Computed values

Ti₃Mn₂RuSi₃ (Amm2)
functional: r2SCAN
dNN(Mn–Si): 2.30 Å
dNN(Ru–Si): 2.35 Å
dNN(Ti–Si): 2.52 Å